Computed values

Compound  Case  Method  Remark  O 1s binding energy (referenced to the vacuum level of the adsorbate-free surface, calibrated to one measured line) [eV]  O 1s binding energy shift relative to the substrate peak [eV]
a-InGaZnO₄ functionalized with OH at 6.9 groups/nm²  surface O atom (bonded to 2 Zn, and to Ti of the adsorbate; 0.3 Å below the adsorbate-free surface's top heavy atom) beside intact adsorbed TiCl4, coverage 0.86 per nm²  HSE06 ΔSCF on r²SCAN+rVV10 geometries  its lab check passed, but had no case like this; one small patch, and a learned potential made the glass; the surface is metastable, as it has a lower form; a bond of the surface opens  535.83  1.29